DFT results

VPtNi (C2/c) (+2.4% biaxial strain in the (001) plane) was studied in DFT-PBEsol, where its longest distance from Pt to its first shell of neighbours equals 2.777 Å and its strain normal to the (001) plane equals -1.517 %.

Fe4PtNi3 (C2/m) (-1% biaxial strain in the (001) plane) was studied in DFT-PBEsol, where its longest distance from Pt to its first shell of neighbours equals 2.556 Å and its strain normal to the (001) plane equals 0.581 %.

Li2Pt5Zn5 (Cmm2) ((001) biaxial strain, ε = -1%) was studied in DFT-PBEsol, where its longest distance from Pt to its first shell of neighbours equals 3.127 Å and its strain normal to the (001) plane equals 0.734 %.

Within DFT-PBE, PtNiSi2 (Pmc21) ((100) biaxial strain, ε = -0.8%) is found to have a longest distance from Pt to its first shell of neighbours of 2.814 Å and a strain normal to the (100) plane of 0.912 %.

Within DFT (LDA), Pt2PdNiSi4 (Pm) ((010) biaxial strain, ε = -0.5%) is found to have a longest distance from Pt to its first shell of neighbours of 2.841 Å and a strain normal to the (010) plane of 0.564 %.

Pt3NiGeSi3 (Pm) (at p = 16 GPa) was studied in DFT-PBEsol, where its longest distance from Pt to its first shell of neighbours equals 2.820 Å and its change in volume equals -7.021 %.

Ru2PtNiGe4 (Pm) (uniaxially strained by -1% along [100]) was studied in DFT-PBEsol, where its longest distance from Pt to its first shell of neighbours equals 3.224 Å and its mean transverse strain equals 0.454 %.

Within DFT-PBEsol, PtPdNi2Ge4 (Pm) (uniaxially strained by -1.5% along [010]) is found to have a longest distance from Pt to its first shell of neighbours of 2.932 Å and a mean transverse strain of 0.592 %.